DFT results

Within a learned potential, on a structure that the potential relaxed and DFT didn't, strontium magnesium molybdenum nitride (Sr₂MgMoN₄) in No. 152 is found to have a volume of the MLFF-optimized structure without DFT optimization of 16.51 Å³ per atom, a ΔE_f with both energy and relaxation from an ML potential instead of DFT of -0.945 eV per atom and a machine-learned force field energy above the hull of competing phases (MLFF-optimised geometry, not optimised by DFT) of -9 meV atom⁻¹.
Within a learned potential, Reuss's bound at 300 K, on a structure that the potential relaxed and DFT didn't, Lu3MnPd8Sn4 in Pm-3m is found to have a Reuss bulk modulus at 300 K from a machine-learning interatomic potential of 126 GPa.
strontium tantalum rhenium oxide (Sr₂TaReO₆) in No. 225 was studied in r2SCAN, from the optical spectrum, where its free-carrier plasma frequency ω_p equals 3.42 eV.
CaCu₄Ga intermetallic in No. 187 was studied in PBE, where its magnetic moment equals 0.00 μB/atom.